{"formula": "wurtzite GaN", "sg": "P63mc", "case": "As on N's site next to interstitial Be, charge +2, Cs symmetry, local vibrational mode: the 4th highest of 7, in a phonon gap", "xc": "r2SCAN", "tilt of the defect Be atom's oscillation direction away from the c-axis [deg]": 9}